At the r²SCAN+rVV10 level, I-42d ZnSnAs2(110) on R-3c AlF3(10-14) shows a work of separation of 0.645 J/m^2, a smallest cross-interface atomic separation of 2.07 angstrom and an interfacial dipole shift of -1.82 eV.
At the r²SCAN level, Sn on InGaAs2(110) shows an interface energy per unit area of 0.418 J/m^2.
At the r²SCAN+rVV10 level, Pm3̄m TbHg(100)/P3̄m1 Ni₂In₃(0001), fit 4 shows a work of separation of 2.64 J/m^2, a smallest cross-interface atomic separation of 2.91 angstrom and a work function difference (TbHg minus Ni₂In₃) of -0.986 eV.
According to r²SCAN+rVV10 with HSE06 band edges, I-42d AgAlTe2(110) on P6222 CrSi2(10-10) has a barrier height for holes going from AgAlTe₂ to CrSi₂ of -0.632 eV and a barrier height for electrons going from CrSi₂ to AgAlTe₂ of -0.0503 eV.
According to r²SCAN+rVV10, Im3̄m Cr(111)/R3m InSe(0001), fit 2 (remark: this method failed a lab check: work of separation) has a work of separation of 2.11 J/m^2.
According to r²SCAN+rVV10, Pnnm NiSb2(101) on Pm-3m ZrRu(100), fit 2 has a work of separation of 3.01 J/m^2, a smallest cross-interface atomic separation of 2.59 angstrom and a work function difference (NiSb₂ minus ZrRu) of 0.570 eV.
According to r²SCAN, intermetallic HfMn₆Sn₆ in P6/mmm, #191 has a magnetic moment per atom of 0.0 μ_B/atom.
At the r²SCAN+rVV10 level, I4/mmm Rb₂HgO₂(101)/Pmn2₁ Cu₃AsS₄(010) shows a work of separation of 0.302 J/m^2, a smallest cross-interface atomic separation of 3.22 angstrom and an interfacial dipole shift of -1.67 eV.
At the r²SCAN+rVV10 level, P6₃/mmc Mo₂GaC(0001)/F4̄3m SiGe(110) (remark: this method failed a lab check: work of separation) shows a work of separation of 4.13 J/m^2.
At the r²SCAN+rVV10 with HSE06 band edges level, Fm3̄m Au(110) on top of I4/mmm Sm₂O₂Te(102), fit 3 (remark: this method failed a lab check: a barrier's change between two metals on one substrate; 4f levels left out) shows an n-type SBH of 1.30 eV and a p-type SBH of 0.725 eV.
According to r²SCAN+rVV10 with HSE06 band edges, Pbcn Rh2O3(100) on P2/c YTaO4(001) has a barrier height for holes going from Rh₂O₃ to YTaO₄ of 2.06 eV and a barrier height for electrons going from YTaO₄ to Rh₂O₃ of -1.01 eV.
According to HSE06 with spin–orbit coupling, the junction between InP₀.₈₇₅Sb₀.₁₂₅ and Zn₀.₄₃₇₅Mg₀.₅₆₂₅Se grown on InP(110) (remark: this method failed a lab check: barrier for electrons) has a barrier height for electrons going from InP₀.₈₇₅Sb₀.₁₂₅ to Zn₀.₄₃₇₅Mg₀.₅₆₂₅Se of 0.531 eV.
According to r²SCAN+rVV10, I4/mmm TaNi₂(110)/I4₁/a SrZnF₄(001) (remark: this method failed a lab check: work of separation) has a work of separation of 1.63 J/m^2.
At the r²SCAN+rVV10 level, Sn(100) on Ga2O3(010) (β-gallia structure) (remark: this method failed a lab check: a work of adhesion's change between two substrates) shows a work of separation of 1.18 J/m^2, an effective work of adhesion min(W_sep, 2γ_metal) of 1.18 J/m^2 and a contact angle (CA) of 9.60 deg.
At the r²SCAN+rVV10 level, Pm-3m NbRh3(110) on Fm-3m CaF2(110) (remark: this method failed a lab check: work of separation) shows a work of separation of 1.41 J/m^2.
According to HSE06 with spin–orbit coupling, the junction between Si₀.₂₅Ge₀.₇₅ and Ge grown on Ge(001) has a barrier height for electrons going from Si₀.₂₅Ge₀.₇₅ to Ge of 0.0787 eV, a barrier height for holes going from Si₀.₂₅Ge₀.₇₅ to Ge of -0.151 eV, a computed energy gap of Si₀.₂₅Ge₀.₇₅ of 0.788 eV and a computed energy gap of Ge of 0.716 eV.